Calculated properties

rev-vdW-DF2 gives Mo(N(CH3)2)4 adsorbed on Si-terminated tetragonal MoSi2(112) precovered with 6.1 Cl per nm² (slab cell with a surface area of 1.65 nm²) (remark: the surface itself rearranges; includes a transfer of charge that depends on the cell, and is probably overstated; the search may have missed a lower arrangement of the layer; may include a further rebuilding of the surface) a longest Mo-N bond length in the adsorbate of 1.95 Å and a longest C-N bond length in the adsorbate of 1.47 Å.
rev-vdW-DF2 gives Mo(N(CH3)2)4 adsorbed on Mo(110) precovered with 11.4 Si per nm² (slab cell with a surface area of 1.75 nm²) (remark: includes a transfer of charge that depends on the cell, and is probably overstated) a longest Mo-N bond length in the adsorbate of 1.95 Å and a C–N bond distance in the adsorbate of 1.46 Å.